First-principles data

We ran r2SCAN+rVV10 with HSE06 band edges on PtSe2 on ZrS2 and found that its electron barrier from the lower sheet into the upper is 0.821 eV.
When a ZrSSe/SiH heterobilayer is calculated with r2SCAN+rVV10 with HSE06 band edges (remark: unreliable, as it has next to no gap), the electron barrier from the lower sheet into the upper is -2.29 eV.